| formula | symmetry | method | incompressibility [GPa] |
|---|---|---|---|
| As₂CuInSe₆ | No. 159 | r2SCAN meta-GGA | 21 |
| K₂NaS₃SbSe | No. 4 | r2SCAN+rVV10 | 21 |
| BaCu₂O₄ (barium copper oxide) | No. 128 | r2SCAN+U | 63 |
| intermetallic TbReCo | No. 63 | r2SCAN meta-GGA | 138 |
| Ag₂GeHgS₄ | No. 121 | r2SCAN meta-GGA | 61 |
| BrDyS | No. 59 | r2SCAN+rVV10 | 27 |
| ordered Hf₀.₅Ti₀.₅O | No. 44 | r2SCAN+U | 234 |
| SrZn₂O₃ (strontium zinc oxide) | No. 44 | r2SCAN meta-GGA | 105 |